- α-cristobalite SiO2(101) surface with a coverage of 4.9 F/nm², etch step (*O)2SiF2 + Cl2(g) → (*O)SiClF2 + *OCl (Cl2 breaking the Si-O back bond; once the site has reacted with 1 HF), in-plane cell area of 1.63 nm²: r2SCAN+rVV10 (remark: charges from the smooth valence density) total Bader charge of the atoms that came from the gas (with the products adsorbed) -0.49 e
- fluorinated monoclinic ZrO2(-111), with 18.0 F per nm², etch step HCl(g) → Cl (on 1 Zr) + H (on 1 O), with the surface's Zr-F, Zr-F and Zr-F formed, and F-Zr, Zr-F and Zr-F parted (HCl splitting its H-Cl bond, starting over Zr and O), 1.33 nm² cell: r2SCAN+rVV10 (remark: the surface is metastable, as it has a lower form; charges from the smooth valence density) total Bader charge of the atoms that came from the gas (with the products adsorbed) 0.11 e
- bare monoclinic HfO2(-111), reaction NH3 → NH2* + H* (dissociative adsorption), 1.31 nm² cell: r2SCAN+rVV10 (remark: charges from the smooth valence density) total Bader charge of the atoms that came from the gas (at the transition state) 0.04 e, total Bader charge of the atoms that came from the gas (with the products adsorbed) 0.06 e
- hydroxylated c-In2O3(111) (bixbyite) with 3.4 bridging OH per nm², etch step HBr(g) → Br (held as an anion, near the surface but with no covalent bond to it) + H (on 1 O) (HBr splitting its H-Br bond, starting over In and O), in-plane cell area of 1.78 nm²: r2SCAN+rVV10 (remark: charges from the smooth valence density) total Bader charge of the atoms that came from the gas (with the products adsorbed) -0.07 e